Simulation summary

crystal; case; theory; Hirshfeld charge on the Rh atom [e]; least positive Hirshfeld charge on one methoxo ligand [e]; most positive Hirshfeld charge on one methoxo ligand [e]; Hirshfeld spin population on the Rh atom; lowest Hirshfeld spin population on one methoxo ligand; highest Hirshfeld spin population on one methoxo ligand
gaseous Rh(OMe)3⁻; doublet, anion of: trimethoxorhodium; ωB97X-D3(BJ); 0.33; -0.46; -0.41; 0.80; -0.01; 0.10